Computed values

EAM (force field) predicts that Ag₄PdPt₄ (space group No. 139) has a VRH shear modulus G of 56.21 GPa, a polycrystalline Young's modulus (Hill) of 154.4 GPa, an elastic stiffness c11 of 289.5 GPa, an elastic stiffness c12 of 138.9 GPa, an elastic stiffness c13 of 180.8 GPa and an elastic stiffness c33 of 256.5 GPa.
GFN1-xTB (tight binding) predicts that HfN₄V₃ (space group No. 139) (remark: without LO-TO splitting) has a maximum zone-center phonon frequency (no LO-TO splitting) of 634 1/cm.
r2SCAN gives S₃SeSnTi (space group No. 12) an average Ti-site bond length (6 nearest neighbors) of 2.497 Å.
r2SCAN gives AcBr2I (space group Cmcm) (+3% uniaxial strain along [010]) a distance from bromine to the furthest atom in its first coordination sphere of 4.056 Å and an average lateral strain of -0.632 %.
WC gives Ti3Al2 (space group R-3m) a ΔEf of -0.30 eV/atom.
PBEsol predicts that CuNb₃ (space group No. 65) has an average volume per atom of 16.1 A^3/atom.
r2SCAN gives CdSe₃Zn₂ (space group No. 44) (under 4 GPa pressure) an ε(0) of 9.1.
HSE06 gives In₃S₅Sc₂TeY (space group No. 8) a conduction-band effective mass of 0.69 m_e.
LDA predicts that Rb2Ga2Br5Cl (space group P1) has an average volume per atom of 32.3 A^3/atom.
PBEsol gives Ba2SrO3 (space group Cmcm) (at 6 GPa) a lowest ω_opt(Γ) (< 0 if imaginary) of 97.84 1/cm, a mean clamped-ion dielectric constant of 4.620 and a directionally averaged long-wavelength refractive index of 2.150.
PET-OMat-S (machine-learned potential) predicts that Mg₂STe₆Zn₅ (space group No. 160) has a ΔEf of -0.60 eV/atom.
PBEsol gives triiron aluminide (Fe₃Al) (space group No. 225) (remark: without LO-TO splitting) a maximum zone-center phonon frequency (no LO-TO splitting) of 369 1/cm.
r2SCAN gives Ag₂Al₃Ni (space group No. 123) (lattice parameters set to Rh₂NiAl₃ values) a theoretical band gap Eg of 0.00 eV.
PBEsol0 gives AgCl₅K₄ (space group No. 166) a theoretical smallest direct gap of 5.096 eV, a VRH shear modulus G of 7.55 GPa, a polycrystalline Young's modulus (Hill) of 20.50 GPa, an elastic stiffness c11 of 30.91 GPa, an elastic stiffness c12 of 22.86 GPa and an elastic stiffness c13 of 18.69 GPa.
r2SCAN+D3(BJ)-ATM+SOC predicts that LuBS3 (space group C2/m) has a ΔEf of -1.33 eV/atom.
HSE12s predicts that 3R-niobium(IV) selenide (space group No. 160) (uniaxial strain ε = -1.5% along [11-20]) has a N(E) within ~0.2 eV of EF of 0.757 states/eV per atom and a ⟨vF⟩ of 2.810 10⁵ m/s.